rhombohedral SrPbSnI6 in #160
functional: HSE06 with spin-orbit coupling
CBM spin splitting (HSE06): 0.000 meV
HSE06 band gap including spin-orbit coupling: 2.28 eV
HSE06 spin splitting at the valence band maximum: 1 meV
Rashba parameter at the conduction band minimum (HSE06): 0.00 eV Å
α_R (VBM, HSE06): 0.05 eV Å
offset of the smallest direct gap above the band gap from the HSE06 hybrid functional with spin-orbit interaction: 0.00 eV